{"compound": "tetragonal Co9B2Ge4", "space_group": "#121", "system": "uniaxially strained by +4.5% along [001]", "method": "r2SCAN", "magnetic moment [μB per atom]": 0.50}
{"compound": "tetragonal Fe4USi4", "space_group": "#87", "system": "(001) in-plane biaxial strain of +3.6%, no out-of-plane cell relaxation", "method": "PBEsol", "remark": "not the ground state", "magnetic moment [μB per atom]": 0.28}
{"compound": "cubic Co4MgCa", "space_group": "#216", "system": "ε = +1.5% along [001], all other strain components zero", "method": "N12", "magnetic moment [μB per atom]": 0.85}
{"compound": "MnCuZn6", "space_group": "P4/mmm", "system": "+1% biaxial strain in the (001) plane", "method": "OFR2", "magnetic moment [μB per atom]": 0.40}
{"compound": "tetragonal Co4Ti3", "space_group": "#139", "method": "PBEsol+SOC", "magnetic moment [μB per atom]": 0.71}
{"compound": "triclinic Cu3As2O8", "space_group": "#2", "system": "uniaxially strained by -0.75% along [100]", "method": "HSE06", "remark": "not the ground state", "magnetic moment [μB per atom]": 0.23}
{"compound": "Mg5MnS6", "space_group": "C2/m", "method": "HSE06", "magnetic moment [μB per atom]": 0.42}
{"compound": "WMnAs", "space_group": "P4/nmm", "method": "revTPSS", "remark": "not the ground state", "magnetic moment [μB per atom]": 1.08}
{"compound": "tetragonal MnCa2O4", "space_group": "#139", "method": "r²SCAN+rVV10", "remark": "not the ground state", "magnetic moment [μB per atom]": 0.43}
{"compound": "rhombohedral Sn5Mn12", "space_group": "#155", "system": "fixed Mn12Ge5 cell", "method": "PBEsol", "magnetic moment [μB per atom]": 0.85}
{"compound": "hexagonal Al4Ti5", "space_group": "#193", "system": "fixed Zr5Al4 cell", "method": "HSE06", "remark": "doubtful", "magnetic moment [μB per atom]": 0.41}
{"compound": "tetragonal AgFe8", "space_group": "#139", "system": "ε_biax = -3.6% in the (001) plane", "method": "EV93", "magnetic moment [μB per atom]": 2.26}
{"compound": "tetragonal AmOBr", "space_group": "#129", "method": "optB86b-vdW+U", "magnetic moment [μB per atom]": 2.00}
{"compound": "tetragonal InMnRh2", "space_group": "#123", "system": "magnetic ordering: UUD", "method": "PBEsol+SOC", "magnetic moment [μB per atom]": 0.38}
{"compound": "paramontroseite VO2", "system": "uniaxially strained by -2% along [001]", "method": "HSE06", "magnetic moment [μB per atom]": 0.33}
{"compound": "CoPtPd2", "space_group": "I-4m2", "method": "r2SCAN", "magnetic moment [μB per atom]": 0.75}